Simulation summary

a calculation of effective masses (r2SCAN on HSE06's structure, without spin-orbit coupling) run on LiSrSb (space group Pnma) finished: m_h* along the lightest direction = 0.19 m₀, largest principal effective mass of holes = 0.84 m₀, energy separation between the highest and second-highest valence bands at the VBM k-point = 0.14 eV, smallest splitting between the lowest and next conduction bands near the conduction band minimum = 0.46 eV, minimum energy spacing between the highest and second-highest valence bands near the band edge = 0.08 eV, larger of mean m_e* and mean m_h* at the r²SCAN level = 0.44 m₀
a calculation of effective masses (r2SCAN on HSE06's structure, without spin-orbit coupling) run on zincblende InP finished: m_h* along the lightest direction = 0.48 m₀, largest principal effective mass of holes = 0.48 m₀, energy separation between the highest and second-highest valence bands at the VBM k-point = 0.00 eV, smallest splitting between the lowest and next conduction bands near the conduction band minimum = 3.23 eV, minimum energy spacing between the highest and second-highest valence bands near the band edge = 0.00 eV, larger of mean m_e* and mean m_h* at the r²SCAN level = 0.48 m₀; vs measured: hole mass = 0.6 m_e (zincblende)
a calculation of effective masses (r2SCAN on HSE06's structure, without spin-orbit coupling) run on tetragonal CdSiN2 (space group I-42d) finished: m_h* along the lightest direction = 1.04 m₀, largest principal effective mass of holes = 1.38 m₀, energy separation between the highest and second-highest valence bands at the VBM k-point = 0.69 eV, smallest r2SCAN-calculated vertical energy difference between the electron band and the next band near the CB edge = 1.41 eV, minimum energy spacing between the highest and second-highest valence bands near the band edge = 0.31 eV
a calculation of effective masses (r2SCAN on HSE06's structure, without spin-orbit coupling) run on monoclinic SrSnGeO5 (space group C2/c) finished: m_h* along the lightest direction = 1.51 m₀, largest principal effective mass of holes = 25.33 m₀, energy separation between the highest and second-highest valence bands at the VBM k-point = 0.52 eV, smallest splitting between the lowest and next conduction bands near the conduction band minimum = 2.65 eV, minimum energy spacing between the highest and second-highest valence bands near the band edge = 0.20 eV
a calculation of effective masses (r2SCAN on HSE06's structure, without spin-orbit coupling) run on trigonal Ga2O3 (space group P-3m1) finished: m_h* along the lightest direction = 0.98 m₀, largest principal effective mass of holes = 9.33 m₀, energy separation between the highest and second-highest valence bands at the VBM k-point = 0.63 eV, smallest r2SCAN-calculated vertical energy difference between the electron band and the next band near the CB edge = 2.86 eV, minimum energy spacing between the highest and second-highest valence bands near the band edge = 0.36 eV
a calculation of effective masses (r2SCAN on HSE06+D3's structure, without spin-orbit coupling) run on orthorhombic LiCaSb (space group Pnma) finished: m_h* along the lightest direction = 0.14 m₀, largest principal effective mass of holes = 0.61 m₀, energy separation between the highest and second-highest valence bands at the VBM k-point = 0.24 eV, smallest splitting between the lowest and next conduction bands near the conduction band minimum = 0.00 eV, minimum energy spacing between the highest and second-highest valence bands near the band edge = 0.17 eV, larger of mean m_e* and mean m_h* at the r²SCAN level = 0.47 m₀
a calculation of effective masses (r2SCAN on HSE06's structure, without spin-orbit coupling) run on monoclinic BaGa2O4 (space group Cm) finished: m_h* along the lightest direction = 1.08 m₀, largest principal effective mass of holes = 25.02 m₀, energy separation between the highest and second-highest valence bands at the VBM k-point = 0.34 eV, smallest splitting between the lowest and next conduction bands near the conduction band minimum = 2.77 eV, minimum energy spacing between the highest and second-highest valence bands near the band edge = 0.09 eV, splitting between the spin-up and spin-down conduction band minima = 0.00 eV
a calculation of effective masses (r2SCAN on HSE06's structure, without spin-orbit coupling) run on monoclinic KBiO2 (space group C2/c) finished: m_h* along the lightest direction = 0.72 m₀, largest principal effective mass of holes = 5.25 m₀, energy separation between the highest and second-highest valence bands at the VBM k-point = 0.90 eV, smallest splitting between the lowest and next conduction bands near the conduction band minimum = 1.46 eV, minimum energy spacing between the highest and second-highest valence bands near the band edge = 0.75 eV
a calculation of effective masses (r2SCAN on HSE06's structure, without spin-orbit coupling) run on hexagonal Sr3AsN (space group P6_3/mmc) finished: m_h* along the lightest direction = 0.14 m₀, largest principal effective mass of holes = 0.73 m₀, energy separation between the highest and second-highest valence bands at the VBM k-point = 0.45 eV, smallest splitting between the lowest and next conduction bands near the conduction band minimum = 0.53 eV, minimum energy spacing between the highest and second-highest valence bands near the band edge = 0.37 eV, larger of mean m_e* and mean m_h* at the r²SCAN level = 0.30 m₀
a calculation of effective masses (r2SCAN on HSE06's structure, without spin-orbit coupling) run on trigonal In2O3 (space group P-3m1) finished: m_h* along the lightest direction = 0.66 m₀, largest principal effective mass of holes = 3.12 m₀, energy separation between the highest and second-highest valence bands at the VBM k-point = 0.60 eV, smallest r2SCAN-calculated vertical energy difference between the electron band and the next band near the CB edge = 4.12 eV, minimum energy spacing between the highest and second-highest valence bands near the band edge = 0.22 eV
r²SCAN run on SbAsO4 (space group P21/m) finished: m_h* along the lightest direction = 0.46 m₀, largest principal effective mass of holes = 6.73 m₀, DOS effective mass m_d* for holes = 2.52 m₀, energy separation between the highest and second-highest valence bands at the VBM k-point = 0.00 eV, minimum energy spacing between the highest and second-highest valence bands near the band edge = 0.00 eV, magnitude of the exchange splitting of the valence band edge = 0.00 eV
a calculation of effective masses (r2SCAN on HSE06+D3's structure, without spin-orbit coupling) run on matlockite-type BiOI finished: m_h* along the lightest direction = 0.60 m₀, largest principal effective mass of holes = 4.32 m₀, energy separation between the highest and second-highest valence bands at the VBM k-point = 0.26 eV, smallest splitting between the lowest and next conduction bands near the conduction band minimum = 0.67 eV, minimum energy spacing between the highest and second-highest valence bands near the band edge = 0.00 eV